First-principles data

* hexagonal Zr3Ir2AuAl3 in P-62m: r2SCAN K0 165 GPa
* tetragonal AlCrMoO6 in P42nm: r²SCAN+U K0 229 GPa
* orthorhombic MgTi3N in Cmcm: r2SCAN K0 105 GPa
* monoclinic AgMgGaSe3 in Cm: r²SCAN+rVV10 K0 56 GPa
* monoclinic Ti4GaSn in C2/m: r2SCAN K0 125 GPa
* tetragonal Rb2VOF5 in I4mm: r2SCAN K0 20 GPa
* KInW2O8 in P-3m1: r2SCAN K0 37 GPa
* Mn4FeO8 in C2/m: r²SCAN+U K0 97 GPa
* tetragonal Ti3Mn2Ga in P4/mmm: r2SCAN K0 166 GPa
* rhombohedral Sc2SiSe in R-3m: r2SCAN K0 79 GPa
* orthorhombic BaMgAg2Au in Imm2: r2SCAN K0 51 GPa
* trigonal CsNaPuCl6 in P-31c: r²SCAN+rVV10 K0 12 GPa
* triclinic AsP2O7 in P1: r2SCAN K0 51 GPa
* trigonal VMo3Ga2C2 in P3m1: r2SCAN K0 197 GPa
* Sc2PtIn in P4/mmm: r2SCAN K0 91 GPa
* MgAg5 in P-62m: r2SCAN K0 93 GPa